* ZrTaSi2 (P21/m): r2SCAN EPC constant λ 0.493, electron mean free path λ (300 K) 5.171 nm
* ordered In0.4Al0.6P0.2As0.8 (No. 119), under an applied pressure of 2 GPa: optB88-vdW calculated lowest direct bandgap 1.109 eV
* TaMo2VSi4 (Pmm2): PBEsol (remark: without LO-TO splitting) highest Γ-point phonon frequency 433 1/cm
* Si3GeSn2 (No. 119), +3% (001) biaxial strain: r2SCAN strain component in the direction normal to (001) -2.396 %
* Au2In (No. 227): MACE-MPA-0 (machine-learned potential) formation enthalpy -0.1 eV per atom
* Zr10AgAu (C2/m): HSE06 formation enthalpy 0.0 eV per atom
* dititanium nitride (No. 164), +3.6% shear deformation between [11-20] and [1-100]: PBEsol density of electronic states g(E) within roughly 0.2 eV on either side of the Fermi level 1.057 states/eV per atom, average vF 2.135 10⁵ m/s, E_strain 7.175 meV per atom, τ 5.479 GPa
* SbTeSe (No. 12): PBEsol GH 11.17 GPa, Young's modulus (Voigt–Reuss–Hill average) 28.85 GPa, Hill-averaged Poisson ratio 0.291, longitudinal acoustic velocity (polycrystalline average) 2.459 km s⁻¹, isotropic aggregate VS 1.334 km s⁻¹, Debye temperature ΘD from the average sound velocity 144.3 K
* ordered Cs0.5Rb0.5HS (No. 6), +0.75% (100) biaxial strain: HSE06 calculated bandgap energy 4.1 eV
* HfAl5 (No. 65), ε = +2% along [001], all other strain components zero: r2SCAN (remark: without LO-TO splitting) highest Γ-point phonon frequency 314 1/cm
* ordered Ta0.25Nb0.75As0.25P0.75 (No. 8): r2SCAN density 7.988 g/cm³, average nearest-neighbor distance 2.546 Å, lattice constant a 12.00 Å, unit-cell parameter b 3.355 Å, lattice parameter c 6.753 Å, lattice parameter β (conventional cell) 106.3 deg
* CdSiP2 (I-42d): r2SCAN formation enthalpy -0.3 eV per atom; vs measured: formation enthalpy = -108.8 kJ/mol, or -0.2819 eV/atom
* Sc3CoNiZn (No. 139): PBEsol formation enthalpy -0.4 eV per atom
* NaLiSrSiO4 (No. 82), -1% (001) biaxial strain: vdW-DF2 volume per atom 13 A^3/atom
* TiNbNi2Zn2 (No. 164), [1-100] axis strained uniaxially by +1%: PET-OMat-S (machine-learned potential) (remark: without LO-TO splitting) highest Γ-point phonon frequency 314 1/cm
* AgCuZn2 (No. 139): HSE06 (remark: doubtful: it includes the strain energy of another functional's geometry) formation enthalpy 0.0 eV per atom